We ran PET-OMat-S (machine-learned potential) on TiMn2S4 (Cm, no. 8) (-1.6% equibiaxial strain in (001)) and found that its V/N is 15 A^3/atom.
We ran MACE-MPA-0 (machine-learned potential) on In2SbAl2P5 (I-4m2, no. 119) and found that its E_form is -0.2 eV/atom.
When GeSSe (I212121, no. 24) is calculated with DFT-PBEsol, the E_form is -0.3 eV/atom.
We ran HSE06+D3 on ordered In0.5Ga0.5S (P3m1, no. 156) (with the lattice vectors of InGaSe2) and found that its computed lowest direct band-gap energy E_dir is 1.472 eV, its G_H is 10.45 GPa, its E_VRH is 23.57 GPa, its C11 is 62.22 GPa, its C12 is 8.01 GPa and its C13 is -0.66 GPa.